{"formula": "CsRb3WSeO6", "sg": "P3", "xc": "LAK", "remark": "doubtful: it includes the strain energy of another functional's geometry", "enthalpy of mixing ΔH_mix from the P3 end members Cs4WSeO6 and Rb4WSeO6 [meV per atom]": 11.02}